First-principles data

* a-InGaZnO (In:Ga:Zn = 3:1:1), O atom (bonded to 3 In and 1 Zn; 3.14 Å from the defect) at an O vacancy (charge 0; the missing O was bonded to 2 In and 2 Zn; nearest metals In at 1.8 Å, Zn at 2.0 Å, Zn at 2.1 Å, In at 2.4 Å and Zn at 3.2 Å): LAK on r2SCAN geometries (remark: such values missed their lab check; a learned potential made the glass) C_Q(¹⁷O) 2.83 MHz
* a-InGaZnO (In:Ga:Zn = 2:2:1), O atom (bonded to 2 In and 2 Zn at 1.98 to 2.27 Å), melt-quench model no. 4, without defects: r2SCAN meta-GGA (remark: such values missed their lab check; a learned potential made the glass) C_Q(¹⁷O) 3.44 MHz, quadrupole asymmetry parameter η 0.62